Computed values

According to HSE06, HgCu2GeTeSe3 (space group Cm, monoclinic) has a magnetic moment per atom of 0.00 μB per atom.
According to r2SCAN+rVV10, Ga16In15RhSb32 (space group C2, monoclinic) has a magnetic moment per atom of 0.00 μB per atom.
According to r2SCAN, Bi2PbTl5 (space group Pbam, orthorhombic) has a magnetic moment per atom of 0.00 μB per atom.
According to r2SCAN, CuSrTeF (space group P4/nmm, tetragonal) has a magnetic moment per atom of 0.00 μB per atom.
According to r2SCANh, ScBi7Ge6O24 (space group R3, rhombohedral) has a magnetic moment per atom of 0.00 μB per atom.
At the r2SCAN level, Cu3Na2O6 (space group C2/m, monoclinic) (remark: the magnetic order is undecided) shows a magnetic moment per atom of 0.09 μB per atom.
At the r2SCAN level, Ga2BaGeS6 (space group P3, trigonal) shows a magnetic moment per atom of 0.00 μB per atom.
At the r2SCAN+rVV10 level, Y2Mg3In3 (space group Pmmm) shows a magnetic moment per atom of 0.00 μB per atom.